Calculated properties

HSE06 ΔSCF on r2SCAN+rVV10 geometries run on pristine (0001) facet of hexagonal-phase La₂O₃, O atom (bonded to H and C, and to La of the surface; donating an H bond to O) of intact adsorbed acetylacetone (enol), adsorbed at an areal density of 0.83/nm² (remark: its lab check passed, but had no case like this; the substrate's O line converged slowly; at best metastable, as a reacted form is lower; a little less sure, as it converged slowly) finished: ΔEB(O 1s) relative to the substrate line = 3.63 eV
HSE06 ΔSCF on r2SCAN geometries run on amorphous Ga-Zn oxide (Ga:Zn = 2:1), O atom (neighbours Ga at 1.82 Å (which has 5 O), Ga at 1.82 Å (4 O), Zn at 1.98 Å (4 O); 2.67 Å from the defect) at interstitial H (charge -1; as H on metal; nearest metals Ga at 1.5 Å, Zn at 2.4 Å, Ga at 2.5 Å, Ga at 2.9 Å and Ga at 3.3 Å) (remark: not checked against measurements; a learned potential made the glass; usually not the lowest form at this charge; without the cell's charged background, about 0.2 eV higher per unit of positive charge) finished: O 1s chemical shift in binding energy, referenced to the average of all O sites in the defect-free film = -0.20 eV
r2SCAN ΔSCF run on amorphous In-Ga-Zn oxide (In:Ga:Zn = 4:1:1), O atom (neighbours Ga at 1.87 Å (which has 4 O), Ga at 1.98 Å (4 O), Zn at 2.05 Å (3 O), In at 2.18 Å (5 O); 2.54 Å from the defect) at an O vacancy (charge 0; the missing O was bonded to 2 In, 1 Ga and 1 Zn; nearest metals Zn at 1.7 Å, Ga at 1.7 Å, In at 2.4 Å, In at 2.4 Å and Ga at 3.3 Å) (remark: not checked against measurements; a learned potential made the glass) finished: O 1s chemical shift in binding energy, referenced to the average of all O sites in the defect-free film = 0.96 eV
PBEsol ΔSCF on HSE06 geometries run on film of Hf₀.₅Zr₀.₅O₂ on SiO₂-covered Si(001), O atom (bonded to 1 H at 0.97 Å, 1 Si at 1.68 Å and 1 Zr at 2.36 Å; bonded to the added H; 0.3 Å into the amorphous Hf0.5Zr0.5O2 from the SiO2/Hf0.5Zr0.5O2 interface nearest the channel's lower face) at interstitial H (charge +1; 1.0 Å into the amorphous Hf0.5Zr0.5O2 from the SiO2/Hf0.5Zr0.5O2 interface nearest the channel's lower face) in a stack (remark: atoms' shifts narrowly missed their lab check; one small model of the interface; a final state kept from drawing electrons into an empty level; includes this model's interface dipole) finished: O 1s core-level shift (CLS) referenced to the mean binding energy within the a-SiO₂ on the channel's upper side in the absence of the defect = 1.87 eV, initial-state contribution to the O 1s core-level shift, referenced to the mean line in the defect-free amorphous SiO₂ on the channel's upper face = 1.78 eV, final-state (screening) part of the O 1s shift relative to the mean line inside the amorphous SiO₂ on the channel's upper face without the defect = 0.09 eV
HSE06 ΔSCF on r2SCAN geometries run on amorphous In-Ga-Zn oxide (In:Ga:Zn = 1:4:1), O atom (neighbours Ga at 1.84 Å (which has 4 O), Ga at 1.88 Å (5 O), Ga at 1.93 Å (5 O)), defect-free, quenched sample 8 (remark: not checked against measurements; a learned potential made the glass) finished: O 1s chemical shift in binding energy, referenced to the average of all O sites in the defect-free film = 0.16 eV
r2SCAN ΔSCF run on amorphous In-Ga oxide (In:Ga = 2:1), hydroxyl's O at an O vacancy holding two H (charge +2) (remark: a learned potential made the glass; without the cell's charged background, about 0.2 eV higher per unit of positive charge; some sites include a lasting rearrangement of the glass) finished: average O 1s chemical shift from the mean oxygen binding energy in the defect-free film (8 sites) = 1.55 eV, lowest O 1s core-level shift among 8 sites, relative to the mean O 1s binding energy of the defect-free film = 1.07 eV, O 1s core-level binding energy shift relative to the O average in the defect-free film (maximum over 8 sites) = 2.26 eV
PBEsol ΔSCF on HSE06 geometries run on all-amorphous Al₂O₃-on-SiO₂ stack, O atom (bonded to 1 Si at 1.69 Å and 2 Al at 1.85 to 1.94 Å; 4.7 Å from the defect's centre; 0.8 Å into the amorphous Al2O3 from the interface) at an O vacancy (charge +1; spin moment 1 μB; 2.6 Å into the amorphous Al2O3 from the interface) in a stack (remark: atoms' shifts narrowly missed their lab check; one small model of the interface; the mean of any spin-split line) finished: O 1s core-electron binding energy shift (ΔCEBE), zeroed at the interior average of the amorphous Al₂O₃ film without the defect = 1.70 eV
r2SCAN ΔSCF on HSE06 geometries run on SiO2 on the polar faces of GaN, O atom (bonded to 4 Ga at 1.91 to 2.08 Å; 0.2 Å from the defect's centre; 1.4 Å into the GaN from the interface at the Ga face (0001) of GaN) at an N vacancy (charge +3; 1.3 Å into the GaN from the interface at the Ga face (0001) of GaN) in a stack (remark: atoms' shifts narrowly missed their lab check; one small model of the interface; includes a wider rearrangement of the stack; atoms move off their sites; not converged with the cell's size) finished: O 1s core-level shift relative to the same atom in the defect-free structure = 2.78 eV
PBEsol ΔSCF on HSE06 geometries run on all-amorphous ZrO₂-on-Al₂O₃ stack, O atom (bonded to 3 Zr at 2.12 to 2.21 Å; 1.9 Å from the defect's centre; 3.3 Å into the amorphous ZrO2 from the interface) at an O vacancy (charge 0; 4.2 Å into the amorphous ZrO2 from the interface) in a stack (remark: atoms' shifts narrowly missed their lab check; one small model of the interface; includes a wider rearrangement of the stack) finished: O 1s core-level shift relative to the same atom in the defect-free structure = -0.39 eV, initial-state O 1s binding energy shift relative to the same atom in the defect-free structure = -0.11 eV, O 1s ΔBE, final-state part (with defect minus without, same atom) = -0.28 eV
LAK ΔSCF on r2SCAN geometries run on amorphous In-Zn oxide (In:Zn = 5:1), O atom (neighbours In at 2.09 Å (which has 5 O), In at 2.12 Å (5 O), In at 2.24 Å (6 O), In at 2.50 Å (5 O); 2.54 Å from the defect) at interstitial H (charge -1; as H on metal; nearest metals In at 1.8 Å, In at 2.2 Å, In at 2.8 Å, In at 3.0 Å and In at 3.3 Å) (remark: not checked against measurements; a learned potential made the glass; the structure isn't a minimum in HSE06; usually not the lowest form at this charge; without the cell's charged background, about 0.2 eV higher per unit of positive charge) finished: O 1s chemical shift in binding energy, referenced to the average of all O sites in the defect-free film = -0.22 eV
PBEsol ΔSCF on r2SCAN+rVV10 geometries run on bare Rh(111), O atom (in CO; bonded to C; one of 2 alike) of the adsorbed product of the step Co(C5H5)(CO)* → Co(C5H5)* + CO* (earlier: CoCp(CO)2 dissociates at its bond to CO), coverage 1.01 per nm² (remark: not checked against measurements; may be in another magnetic state; the product may have lower forms) finished: ΔEB(O 1s) + Φ(adsorbate-free surface), relative to gaseous (C5H5)Co(CO)2, O bonded to C = -3.29 eV
r2SCAN ΔSCF on HSE06 geometries run on all-amorphous Al₂O₃-on-InGa₃Zn₂O₈ stack, O atom (bonded to 3 Al at 1.78 to 1.83 Å; 4.1 Å from the defect's centre; 2.2 Å into the amorphous Al2O3 from the interface) at Sn on Ga's site with added H (charge 0; 1.1 Å into the amorphous InGa3Zn2O8 from the interface) in a stack (remark: atoms' shifts narrowly missed their lab check; one small model of the interface) finished: O 1s core-level shift relative to the same atom in the defect-free structure = -0.07 eV
r2SCAN ΔSCF run on In-Ga-Zn oxide (amorphous, 2:3:1 metal atomic ratio), O atom (neighbours Zn at 1.93 Å (which has 4 O), In at 2.08 Å (4 O), In at 2.10 Å (5 O); 2.38 Å from the defect) at an O vacancy holding two H (charge 0; as two H on metals; the missing O was bonded to 2 In and 1 Ga; nearest metals Ga at 1.8 Å, In at 2.1 Å, In at 2.5 Å, Ga at 3.0 Å and Zn at 3.0 Å) (remark: not checked against measurements; a learned potential made the glass) finished: O 1s chemical shift in binding energy, referenced to the average of all O sites in the defect-free film = 0.00 eV
r2SCAN ΔSCF on HSE06 geometries run on all-amorphous HfO₂-on-In₃GaZn₂O₈ stack, O atom (bonded to 1 H at 0.97 Å and 2 Hf at 2.10 to 2.29 Å; bonded to the added H; 1.4 Å into the amorphous HfO2 from the interface) at an O vacancy with added 2 H (charge +4; 0.7 Å into the amorphous HfO2 from the interface) in a stack (remark: atoms' shifts narrowly missed their lab check; one small model of the interface; includes a wider rearrangement of the stack; the passivant doesn't stay bonded at the defect) finished: O 1s core-electron binding energy shift (ΔCEBE), zeroed at the interior average of the amorphous HfO₂ film without the defect = 1.94 eV
r2SCAN ΔSCF on r2SCAN+rVV10 geometries run on α-cristobalite SiO2(101) with 4.9 single silanols per nm², O atom (in C3H9O5Si; bonded to O and C) of the adsorbed product of the step O-SiMe(OMe)2* + O3 → O-Si(OMe)2(OOOMe)* (earlier: SiMe(OMe)3 binds at O-H and loses OMe as MeOH), coverage 0.61 per nm² (remark: not checked against measurements; the product may have lower forms; less sure, as electrons probably drifted into a level that the hole pulls down) finished: chemical shift ΔEb of the oxygen 1s binding energy relative to oxygen bonded to oxygen in O₃ vapour = -1.74 eV, final-state relaxation contribution to the O 1s chemical shift referenced to O bonded to O in the free O₃ molecule = -1.29 eV
r2SCAN ΔSCF on HSE06 geometries run on all-amorphous Al₂O₃-on-InGaZnO₄ stack, O atom (bonded to 1 H at 0.97 Å, 1 Ga at 1.85 Å and 1 Zn at 1.94 Å; bonded to the added H; 1.5 Å into the amorphous InGaZnO4 from the interface) at Sn on Ga's site with added H (charge +2; 2.0 Å into the amorphous InGaZnO4 from the interface) in a stack (remark: atoms' shifts narrowly missed their lab check; one small model of the interface; includes a wider rearrangement of the stack) finished: O 1s core-electron binding energy shift (ΔCEBE), zeroed at the interior average of the amorphous InGaZnO₄ film without the defect = 1.92 eV
LAK ΔSCF on r2SCAN geometries run on m-HfO₂(010) between Mo(110) electrodes, O atom (bonded to 4 Hf at 2.09 to 2.21 Å; 2.6 Å from the defect's centre; 4.0 Å into the monoclinic HfO2(010) from the electrode's outer plane) at interstitial O (1.5 Å outside the electrode's outer plane) in a stack (remark: atoms' shifts narrowly missed their lab check; one small model of the interface) finished: O 1s core-level shift relative to the same atom in the defect-free structure = -0.08 eV
HSE06 ΔSCF on r2SCAN geometries run on alpha-beryllium oxide, oxygen divacancy (V_{O}–V_{O}), charge -2, atom: O with 3 Be at 1.55 Å, 2.9 Å from the defect (remark: such values missed their lab check) finished: O 1s XPS chemical shift relative to the defect-free host = -2.60 eV
PBEsol ΔSCF on r2SCAN geometries run on hafnium silicate in I4₁/amd, #141, Si–Si defect pair (Si_{Hf}–Si_{Hf}), charge -2, atom: O with 1 Si at 1.58 Å and 1 Hf at 2.06 Å, 2.2 Å from the defect (remark: such values missed their lab check) finished: O 1s XPS chemical shift relative to the defect-free host = -1.87 eV
HSE06 ΔSCF run on amorphous HfO2 on amorphous InGaZnO4, O atom (bonded to 1 H at 0.97 Å, 1 Zn at 2.04 Å and 2 In at 2.12 to 2.32 Å; bonded to the added H; 5.4 Å into the amorphous InGaZnO4 from the interface) at interstitial H (charge +1; 5.8 Å into the amorphous InGaZnO4 from the interface) in a stack (remark: atoms' shifts narrowly missed their lab check; one small model of the interface) finished: O 1s core-electron binding energy shift (ΔCEBE), zeroed at the interior average of the amorphous InGaZnO₄ film without the defect = 2.14 eV
HSE06 ΔSCF on r2SCAN geometries run on non-crystalline In-Ga oxide of metal composition In:Ga = 1:1, O atom (neighbours Ga at 1.83 Å (which has 4 O), Ga at 1.90 Å (4 O), In at 2.13 Å (6 O)), pristine, quenched model 6 (remark: not checked against measurements; a learned potential made the glass) finished: O 1s chemical shift in binding energy, referenced to the average of all O sites in the defect-free film = 0.15 eV
HSE06 ΔSCF run on amorphous SiO2 on amorphous InGaZnO4 (model 2), O atom (bonded to 1 H at 0.97 Å, 2 Zn at 2.00 to 2.10 Å and 1 In at 2.24 Å; bonded to the added H; 2.6 Å into the amorphous InGaZnO4 from the interface) at an O vacancy with added H and F (charge +2; 0.9 Å into the amorphous InGaZnO4 from the interface) in a stack (remark: atoms' shifts narrowly missed their lab check; one small model of the interface) finished: O 1s core-level shift relative to the same atom in the defect-free structure = 3.16 eV
r2SCAN ΔSCF run on non-crystalline In-Ga oxide of metal composition In:Ga = 1:2, O atom (neighbours Ga at 1.77 Å (which has 4 O), In at 2.13 Å (4 O), In at 2.14 Å (6 O); 2.95 Å from the defect) at an O vacancy (charge 0; the missing O was bonded to 3 Ga; nearest metals Ga at 1.5 Å, In at 2.2 Å, Ga at 2.8 Å, Ga at 2.9 Å and Ga at 3.4 Å) (remark: not checked against measurements; a learned potential made the glass) finished: O 1s chemical shift in binding energy, referenced to the average of all O sites in the defect-free film = -0.86 eV
PBEsol ΔSCF on r2SCAN+rVV10 geometries run on bare W(110), O atom (bonded to C and Al, and to W of the surface) of intact adsorbed AlMe2(OiPr), coverage 0.88 per nm² (remark: not checked against measurements; at best metastable, as a reacted form is lower) finished: core-level O 1s binding-energy shift (relative to O bonded to C and Al in gaseous AlMe2(OiPr), after adding the adsorbate-free surface's work function) = -0.16 eV